Computed values

Compound, Space group, Case, Functional, Remark, Formation energy [eV]
Ba2MgAu4Si3, P-4m2, "neutral Mg-on-Si antisite (4-fold site), 40-atom cell, from the pure elements", r2SCAN, -, -0.18
Zr3PdZn8 intermetallic, No. 8, "neutral zirconium vacancy (next to 3 Pd, 12 Zn and 1 Zr), 36-atom supercell, elemental reference states", BEEF-vdW, doubtful: it includes the strain energy of another functional's geometry, 2.08
HgTeSe2, No. 12, "neutral tellurium-on-mercury antisite defect, 36-atom supercell, elemental reference states", LDA, doubtful: it includes the strain energy of another functional's geometry, 0.85
yttrium zirconium nitride (YZrN2), No. 123, "neutral zirconium-on-yttrium antisite defect, 32-atom supercell, elemental reference states", r2SCAN, -, -0.13